compound & theory & remark & ΔE of reaction with adsorbates at infinite separation [eV] \\
\hline
the reaction Al(N(CH3)2)(CH3)* → Al(N(CH3)2)* + CH3* on Mo(111) & rev-vdW-DF2 & this method puts whole depositions too far uphill & -0.06 \\
SiH3SiH* → SiH3* + SiH* on Ni-terminated δ-Ni2Si(100) (lattice parameters b < a < c) & RPBE//rev-vdW-DF2 & not checked against measurements & -0.46 \\